{"formula": "GaTaC2", "sg": "P63mc", "xc": "GW (G₀W₀@PBE)", "calculated band gap [eV]": 0.9}
{"formula": "cubic antiperovskite Ca3PbO", "xc": "PBE+D3", "remark": "doubtful", "calculated band gap [eV]": 0.0}
{"formula": "monoclinic ordered Ge0.5Si0.5O2", "sg": "#5", "case": "-1% strain applied along the [001] axis", "xc": "rSCAN", "calculated band gap [eV]": 4.8}
{"formula": "wurtzite MgTe", "case": "(11-20) biaxial strain, ε = +0.8%", "xc": "GW (G₀W₀@PBE)", "calculated band gap [eV]": 3.5, "measured": "unstrained MgTe (β, wurtzite, P63mc): band gap = 3.49 eV (direct)"}